Computed values

[r2SCAN] Ca8PN4 (F-43m) (remark: metallic, and in good metals electrons carry most of the heat): bulk-to-shear modulus ratio = 4.44, longitudinal wave speed cL = 5.43 km/s, vt = 2.26 km/s, mean sound speed = 2.55 km/s, ΘD = 269 K, κL,min = 0.69 W/m-K
[r2SCAN] Ca7In3O2 (Cmmm): volume = 23.6 Å³/atom
[r2SCAN] monoclinic Na5SrNbP4 (Cc): electron DOS mass mde = 1.0 m_e, CB effective density of states at 300 K = 2.5e+19 per cm³, energy separation between the two lowest conduction bands = 0.40 eV, effective mass of a hole (m*h) = 5.5 m_e, mdh* = 10 m_e, effective density of states for holes at T = 300 K = 8.2e+20 per cm³
[r2SCAN] tetragonal Cr3Mn (P4/mmm): unscreened free-carrier plasma energy ħω_p = 3.59 eV, lowest bare plasma energy over all polarisations = 2.91 eV, lowest plasmon excitation energy = 15.56 eV, solar absorptance of an opaque sample = 51 %, light transmittance τv of a 10 nm layer = 29 %, width of the photon-energy range with hyperbolic dispersion = 0.00 eV
[r2SCAN] W3Mo5 (Pmm2): stiffness coefficient c44 = 171 GPa, stiffness coefficient c55 = 121 GPa, stiffness coefficient c66 = 123 GPa
[r2SCAN] orthorhombic Ca3Cu4Si4 (Immm): Ca 3d partial density of states at the Fermi level per eV per Ca atom = 0.38, Cu 3d partial density of states at the Fermi level per eV per Cu atom = 0.18, Si 3p partial density of states at the Fermi level per eV per Si atom = 0.65
[r2SCAN] Y2Zn2Sn (Cmmm): L* value = 76, CIELAB a* = 2, yellowness (b*) = 3, CIELAB chroma = 4
[r2SCAN] HfNiCuAl (P-3m1): volume = 14.6 Å³/atom
[r2SCAN] FePt2O6 (P-31m): theoretical energy band gap = 0.00 eV
[r2SCAN + spin-orbit coupling] monoclinic Bi2AlTe2BrCl4 (C2/c): SOC-induced valence-band spin splitting = 0.00 meV, linear spin-splitting coefficient for holes = 0.00 eV Å, energy separation of the spin-split conduction bands = 0.00 meV, CB spin-splitting coefficient α = 0.00 eV Å
[r2SCAN] Zr2AgAl2 (P4/mbm): bulk modulus = 114 GPa
[r2SCAN] orthorhombic Ti3FeIr2Ga2Al (Amm2): volume dependence of the magnetic moment, ∂ln m/∂ln V = 1.91, bulk modulus under hydrostatic loading = 175 GPa
[r2SCAN] Ca2ZnGa3 (Cm): shear modulus G = 42.4 GPa, Young's modulus = 102 GPa, ν = 0.20, ρ = 4.73 g/cm³, bulk modulus under hydrostatic loading = 55.8 GPa, Ranganathan–Ostoja-Starzewski anisotropy index = 0.23
[r2SCAN] tetragonal Ba2Pd3Sn4Bi (P-4m2): volume = 26.4 Å³/atom
[r2SCAN+rVV10] monoclinic TlSrNbS4 (P21/m): electron effective mass along [010] = 0.66 m_e, effective electron mass at 18° to the [10−1] direction = 1.1 m_e, effective electron mass at 6° to the [101] direction = 4.1 m_e
[r2SCAN] monoclinic Rb2U3NpO12 (C2/m), 237Np Mössbauer effect: Np Mössbauer shift δ (w.r.t. NpAl2) = -34 mm/s